Computed values

Within rev-vdW-DF2 on r2SCAN+rVV10 geometries, the reaction Si-O + H2O → Si-OH + H-O of one molecule with one Si-O bond in amorphous MgSiO3 (at one 1.62 Å bond picked as typical, with the attacked Si bonded to 4 O, and the leaving O to 1 Si and 2 Mg at angles of 98° and 130° to the bond) (remark: barely checked against measurements; a learned potential made the glass; other bonds change too; probably about 0.2 eV too low, to judge by coupled cluster on molecules; the search is unsure in glasses with a metal; the attacked bond doesn't fully break) is found to have a transition-state energy (relative to the free gas and the empty glass) of 1.82 eV. Within r2SCAN+rVV10, the reaction Si-N + H2 → Si-H + H-N of one molecule with one Si-N bond in amorphous phase of Si$_{3}$N$_{4}$ (for one representative 1.74 Å Si–N bond, attacked Si coordinated by 4 N, leaving N by 3 Si, at 93° and 145° to the breaking bond) (remark: barely checked against measurements; a learned potential made the glass; other bonds change too; probably about 0.2 eV too low, to judge by coupled cluster on molecules; the attacked bond doesn't fully break) is found to have a transition-state energy (relative to the free gas and the empty glass) of 2.42 eV and an activation barrier (from the molecule's lowest state beside the bond) of 1.16 eV. The reaction O-[C4H12NSi]* + MoCl5 → O-MoCl4* + [C4H12NSi]Cl at a full inhibitor layer of bis(dimethylamino)dimethylsilane (bound by SiMe2(NMe2)2 + H* → SiC4H12N* + C2H7N; 1.7 per nm²) on amorphous HfO$_{2}$ with 6.7 OH/nm² (A = 1.19 nm² per cell) was studied in optB88-vdW//r2SCAN+rVV10 (remark: not checked against measurements; an unconfirmed saddle; one patch of a glass that a learned potential made; other bonds change too), where its transition-state energy (relative to the separated reactants) equals -0.26 eV and its activation barrier (from the adsorbed state) equals 0.65 eV. Within r2SCAN+rVV10, the reaction P=O + NH3 → P(NH2)-OH of one molecule with one P=O bond in PSG with a 1:8 P:Si atomic ratio (modeled as Si$_{32}$P$_{4}$O$_{74}$) (single site picked for low TS energy, d(P=O) = 1.45 Å, attacked P coordination 4 O, double-bond O coordination 1 P) (remark: barely checked against measurements; the glass is a bond-switching model; probably about 0.2 eV too low, to judge by coupled cluster on molecules) is found to have a transition-state energy (relative to the free gas and the empty glass) of 1.10 eV. The reaction [C2H5O]* + Ru(EtCp)2 → EtCp* + [C2H5O]Ru(EtCp) (Ru(EtCp)2 = bis(ethylcyclopentadienyl)ruthenium) at a full inhibitor layer of ethanol (bound by EtOH → C2H5O* + ½ H2; 5.9 per nm²) on bare (110) face of molybdenum (A = 1.54 nm² per cell) was studied in optB88-vdW//r2SCAN+rVV10 (remark: not checked against measurements; a structure isn't fully relaxed; an inhibitor lifts off the surface, over an unknown barrier; from a constrained structure, not a true saddle), where its transition-state energy (relative to the separated reactants) equals 4.82 eV and its activation barrier (from the adsorbed state) equals 5.66 eV. Within r2SCAN+rVV10, the reaction O-H* + AlMe2(OiPr) → O-AlMe2* + iPrOH (AlMe2(OiPr) = isopropoxodimethylaluminium) at a full inhibitor layer of acetic acid (bound by AcOH + OH* → C2H3O2* + H2O; 3.4 per nm²) on amorphous SiO$_{2}$ with 4.1 OH/nm² (A = 1.45 nm² per cell) (remark: not checked against measurements; one patch of a glass that a learned potential made; the slab has a lower form) is found to have a transition-state energy (relative to the separated reactants) of -0.59 eV, an activation barrier (from the adsorbed state) of 0.88 eV, a reaction energy (from the separated reactants to the adsorbed products) of -1.23 eV and a reaction energy (from the separated reactants to the separated products) of -0.70 eV. Within optB88-vdW//r2SCAN+rVV10, the reaction Hf(NMe2)4 → C8H23HfN4* + H* (by C-H scission; Hf(NMe2)4 = tetrakis(dimethylamido)hafnium) at a full inhibitor layer of HCOOH (bound by HCOOH → CHO2* + ½ H2; 7.6 per nm²) on bare (0001) face of ruthenium (A = 1.57 nm² per cell) (remark: not checked against measurements; the inhibitors move aside, over an unknown barrier) is found to have a transition-state energy (relative to the separated reactants) of 0.05 eV, an activation barrier (from the adsorbed state) of 1.16 eV, a shift of the transition-state energy by the inhibitor (inhibited less uninhibited surface, each at its best site) of 2.77 eV and a reaction energy (from the separated reactants to the adsorbed products) of -0.81 eV. The ligand transfer F* + NbCl5 → Cl* + NbFCl4, which hands Cl to a top Zn atom (originally bonded to 4 F and 1 O) on fluorinated wurtzite ZnO(10-10), with 11.9 F per nm² (1.34 nm² cell) was studied in RPBE//r2SCAN+rVV10 (remark: r2SCAN+rVV10 missed its lab check on barriers; a higher saddle may lie on the way; a lower path may exist; much of the barrier may be the way back from a partly reacted state; the surface is metastable, as it has a lower form), where its transition-state energy (relative to the separated reactants) equals 0.06 eV, its reverse barrier (from the adsorbed products) equals 0.11 eV and its overall barrier (largest rise from any state to a later one, desorption included) equals 0.10 eV.